formula & symmetry & case & functional & remark & result \\
\hline
Ni₃InSn₃ & Cm & - & GGA-PBEsol & - & computed band gap 0.00 eV \\
Ta₄WTe₁₀ & R3m & - & rVV10 & - & volume 27.8 Å³ per atom \\
NaScAsH & P6₃mc & fixed NaAlAsH cell & GGA-PBEsol & - & elastic constant C11 69.63 GPa; elastic constant C12 47.92 GPa; elastic constant C13 49.01 GPa; elastic constant C33 39.59 GPa; elastic constant C44 23.92 GPa \\
Zn₂MnPN₄ & Amm2 & - & MACE-MPA-0 (machine-learned potential) & - & bulk modulus 168 GPa \\
Mn₈Ga & I4/mmm & - & GAM & doubtful: a missing or small moment may come from starting with too little spin, or none & density of states within about 0.2 eV of the Fermi level 1.359 states/eV per atom \\
Na3SeO4F & I4/mcm & - & SevenNet-l3i5 (machine-learned potential) & - & elastic constant C44 17.11 GPa; Poisson's ratio (Hill average) 0.272; longitudinal speed of sound in a polycrystal 4.027 km/s; transverse speed of sound in a polycrystal 2.255 km/s; elastic Debye temperature 312.3 K \\
Y₃LuS₄Te₂ & P1 & atomic ordering with C2 symmetry & GGA-PBEsol & - & volume 28.7 Å³ per atom \\
CaFe₅ & P6/mmm & - & PET-OMat-S (machine-learned potential) & - & formation energy 0.16 eV per atom \\
ordered Ta₀.₂₅Nb₀.₇₅N & Cm & - & revTPSS & - & computed smallest direct gap 0.684 eV \\
ScMnPd6 & P4/mmm & - & r²SCAN & - & net magnetic moment 0.59 μB per atom \\
Ca₃Al₂In₄ & C2/m & - & GGA-PBEsol & - & density of states within about 0.2 eV of the Fermi level 0.456 states/eV per atom \\
Ta3NbRu2 & C2/m & - & DFT-LDA & - & computed band gap 0.00 eV \\